Calculated properties

[rev-vdW-DF2 with HSE06 band edges] α-Al2O3 [R-3c, rhombohedral], tungsten atom occupying an aluminum lattice site, using elemental reference phases for the atomic chemical potentials (remark: not checked against measurements): ΔH_f (E_F = E_VBM + E_g/2) = 6.79 eV, favoured charge state with the Fermi energy at the middle of the band gap = 1 e
[r2SCAN+rVV10+SOC] free-standing 1T-HfSe2 ML with OH in place of one Se atom (remark: such values missed their lab check): (1-/1+) charge transition level above the VBM = 0.64 eV, (1-/1+) charge transition level below the CBM = 0.15 eV, (+1/-1) transition level referenced to vacuum = -5.08 eV
[rev-vdW-DF2//r2SCAN+rVV10] hydrogen-terminated silicon (111) with one Si-H bond per top-layer atom, etch step (*Si)3Si(NH2) + H2O(g) → (*Si)2Si(NH2)(OH) + *SiH (H2O breaking the Si-Si back bond), 1.15 nm² slab model (remark: not checked against measurements): E_ads = E(surface + reactant) − E(surface) − E(reactant) = -0.27 eV, energy change on forming the product from the separated reactants = 0.06 eV
[RPBE//rev-vdW-DF2] adsorbed Si2H6 on the Si-terminated (111) surface of C54-phase TiSi2 at a CH3CH(CH3)O precoverage of 4.4 nm⁻², lateral cell area: 1.36 nm² (remark: the same calculation in rev-vdW-DF2 missed its lab check on clean surfaces; the surface itself rearranges; the layer rearranges into a lower form than its reference; an adsorbed state may be short-lived; the search may have missed a lower arrangement of the layer; it binds differently on the clean surface): adsorption energy relative to that on the clean surface (positive = destabilized) = -0.07 eV
[PBEsol] Cr-alloyed Rh(111), with a top-layer Cr fraction of 0.25 (remark: the added element's arrangement is assumed): workfunction = 5.15 eV
[HSE06] cubic Y2O3, carbon interstitial migration, path: the lowest for long-range travel, charge +4 (remark: a rival form or path lies close; not checked against measurements): migration volume (positive if pressure raises the barrier) = -2.5 Å^3, lowest slope of migration energy vs. tensile biaxial strain in the (001) plane among hop orientations = -68 meV/%, dE_m/dε for in-plane biaxial strain, (001) plane (ε > 0 in tension, max. over orientations) = 79 meV/%, min. dE_m/dε over orientations (uniaxial stress ∥ [110], tensile ε > 0) = -46 meV/%, max. dE_m/dε over orientations (uniaxial stress ∥ [110], tensile ε > 0) = 89 meV/%
[optB88-vdW//r2SCAN+rVV10] bare Ru(0001) surface, reaction Ru(tmm)(CO)3 → Ru(tmm)(CO)2* + CO* (Ru(tmm)(CO)3 = tricarbonyl(trimethylenemethane)ruthenium) at a full inhibitor layer of butanethiol (bound by BuSH → C4H9S* + ½ H2; 5.7 per nm²), slab cell with a surface area of 1.57 nm² (remark: not checked against measurements; the inhibitors move aside, over an unknown barrier; the top may be a constrained point on the way into the layer): E_TS − E(separated reactants) = 4.35 eV, ΔE_TS, inhibited minus uninhibited surface, each at its best site = 7.50 eV
[r2SCAN-D4/SMD//B3LYP-D4] silicon–fluorine bond scission in SiH3-F on reaction with OH⁻ under aqueous conditions, associative pathway, 3 additional explicit waters, etchant concentration 1 mol/L (remark: this method missed its lab check): free energy of the pre-reaction complex with respect to the isolated reactants at 25 °C = 29.4 kJ mol⁻¹, free energy of the adduct intermediate relative to the isolated reactants at 25 °C = -19.1 kJ mol⁻¹, G(TS2) − G(separated reactants) for the Si–F bond-breaking step at 25 °C = -11.9 kJ mol⁻¹, relative Gibbs energy of the post-reaction complex (25 °C, separated reactants as zero) = -34.7 kJ mol⁻¹
[r²SCAN] Al-substituted Pbca HfO2 (antipolar orthorhombic), Al/(all cations) = 18.8%, compensating O vacancy site fraction = 4.69%, no applied stress, one SQS realization with cell contents Hf26Al6O61 (remark: not checked against measurements): min(a_pc, b_pc, c_pc) = 5.018 angstrom, length of the middle pseudocubic axis = 5.018 angstrom, longest pseudocubic lattice parameter = 5.157 angstrom
[r2SCAN-D4//ωB97X-D3(BJ)] gas-phase dissociative electron attachment e⁻ + CF2CFCF2 → CF2=C=CF2 + F⁻, parent molecule: pentafluoroallyl radical (remark: not checked against measurements): thermochemical onset at 0 K = -0.36 eV
[r2SCAN+rVV10] tetragonal P42/nmc ZrO2 with In and Ta substituting 12.5% and 12.5% of the cations, respectively, no applied stress, one SQS realization with cell contents Zr24In4Ta4O64: average Bader charge per In atom = 2.03 e, average Bader charge per Zr atom = 2.69 e, average Bader charge per Ta atom = 3.02 e, average Bader charge per O atom = -1.33 e
[ωB97M-V//ωB97X-D3(BJ)] gas-phase ion-pair formation e⁻ + MoCl3(OiPr) → MoCl2(OiPr)⁺ + Cl⁻ + e⁻ (remark: not checked against measurements): thermochemical onset at 0 K = 7.60 eV
[B2GP-PLYP-D3(BJ)//ωB97X-D3(BJ)] gaseous In(hfac), name: (hexafluoroacetylacetonato)indium (remark: not checked against measurements): ionisation energy (vertical) = 9.75 eV, adiabatic ionization potential = 9.01 eV, vertical electron affinity EA_v = 0.86 eV, adiabatic electron affinity = 1.47 eV, first VDE of the corresponding monoanion = 1.96 eV
[RPBE] a single Cu adatom on Mo(110) under 3% of biaxial tension (remark: the same calculation in r2SCAN+rVV10 missed its lab check on metal adatoms): adatom adsorption energy, E_ads = E(slab+atom) − E(slab) − E(atom) = -2.951 eV
[PBEsol] rutile-phase TiO2 with 1 substitutional Sn on the Ti sublattice per 8-formula-unit supercell, fully strained epitaxial (101) film on SnO2, P1 phase, ideal rutile axes, monodomain, T = 0 K, fixed strain (remark: the same calculation in r2SCAN+rVV10 missed its lab check; for one orientation of the dopants; the cell is polar, so this may be a frozen ferroelectric's response; undoped rutile TiO2 comes out much too soft): orientationally averaged static dielectric constant = 78.6, out-of-plane ε(0) = 104, static ε_r (E ∥ a) = 59.8, static κ along the b axis = 56.2, static dielectric constant along c = 120
[r2SCAN molecular dynamics] initially clean Cu(111) surface with H at a coverage of 6.1 × 10¹⁴ cm⁻², recoil ejection of H from the surface, outermost H atom with 3 H-Cu bonds to the surface, 2.816 eV recoil along the outward surface normal, 0.66 nm² cell, 0 K, single trajectory: potential energy gained by the system at time 2.39 fs = 0.54 eV, potential energy gained by the system at time 5.28 fs = 1.56 eV, potential energy gained by the system at time 9.55 fs = 2.33 eV, potential energy gained by the system at time 14.9 fs = 2.57 eV